DFT results

- PbCu₃Ti₂O₇ (P6₃/mcm, no. 193): r2SCAN B0 153 GPa
- LuHfIrPtSb2 (R3m): r2SCAN+rVV10 B0 144 GPa
- Eu₂Cu₃Ag₆In₈ (R3̄m, no. 166): r2SCAN B0 76 GPa
- Ni6TiO8 (Fm-3m): r2SCAN+U+rVV10 B0 182 GPa
- Y₂Zr₂O₇ (yttrium zirconate) (P1̄, no. 2): r2SCAN B0 153 GPa
- Li₂YZr₂N₄ (R3̄m, no. 166): r2SCAN B0 170 GPa
- ThRhSn (P-62m): r2SCAN+rVV10 B0 133 GPa
- FeNi₈ (Cmmm, no. 65): r2SCAN B0 213 GPa